According to PET-OMat-S+D3(BJ) (machine-learned potential), SrCuCl4 in I4/mcm (remark: not the ground state) has a volume per atom of 24.5 Å3/atom.
According to r²SCAN, ZnHgTi2O6 in R3 has a volume per atom of 11.2 Å3/atom.
At the r2SCAN+D3(BJ)-ATM level, La2C in P-3m1 shows a volume per atom of 27.3 Å3/atom.
At the PET-OMat-S (machine-learned potential) level, ordered MoAs0.4P0.6 in P-6m2 shows a volume per atom of 15.2 Å3/atom.
At the r²SCAN level, SrThF6 in Fm-3m shows a volume per atom of 25.2 Å3/atom.
According to GGA-PBEsol, Pb2CdSnS4 in R-3m has a volume per atom of 23.6 Å3/atom.
According to r²SCAN, Cu2Ti4SbP5 in Fmm2 has a volume per atom of 15.3 Å3/atom.
At the GGA-PBEsol level, Cd3HgSeTe3 in R3m shows a volume per atom of 32.7 Å3/atom.